Simulation summary

We ran DFT-r2SCAN on Ti in the Σ5 (001) twist grain boundary of FCC Ir (substituting on the most open Ir site, one solute atom per 0.74 nm²) (remark: this method missed its lab check) and found that its segregation energy from a substitutional site in bulk Ir (negative if bound) is 0.02 eV.